First-principles data

When interstitial S in Co10GaB3 in Fm-3m is calculated with r²SCAN, the single-atom sulfur binding energy in the host is -0.43 eV, the ΔV_rel(S_i) is 7.1 Å3 and the ΔM_tot of the cell on adding one S atom is 1.02 Bohr magnetons.
We ran r²SCAN on S at an interstitial site in orthorhombic HfNb2C2 in Immm and found that its single-atom sulfur binding energy in the host is 1.64 eV, its ΔV_rel(S_i) is 9.0 Å3 and its ΔM_tot of the cell on adding one S atom is 0.00 Bohr magnetons.
We ran r²SCAN on S at an interstitial site in tetragonal Mg3Si2 in P4/mbm (remark: sensitive to the k-mesh) and found that its single-atom sulfur binding energy in the host is 1.15 eV.
We ran r²SCAN on S at an interstitial site in tetragonal Ta5Ge3 in I4/mcm (remark: with the framework broken) and found that its single-atom sulfur binding energy in the host is -2.47 eV.
When interstitial S in Hf2TiN3 in I4/mmm is calculated with r²SCAN (remark: with the framework broken), the single-atom sulfur binding energy in the host is -4.99 eV.
We ran r²SCAN on S at an interstitial site in tetragonal Nb4N5 in I4/m and found that its single-atom sulfur binding energy in the host is -3.99 eV, its ΔV_rel(S_i) is 9.7 Å3 and its ΔM_tot of the cell on adding one S atom is 0.00 Bohr magnetons.
When S at an interstitial site in tetragonal Sr6Cu3N5 in P42mc is calculated with r²SCAN (remark: may include the filling of a band), the single-atom sulfur binding energy in the host is 1.18 eV.
When interstitial S in Mn2Fe(CN)6 in P-31m is calculated with r²SCAN, the single-atom sulfur binding energy in the host is -1.61 eV, the ΔV_rel(S_i) is 14.0 Å3 and the ΔM_tot of the cell on adding one S atom is 0.00 Bohr magnetons.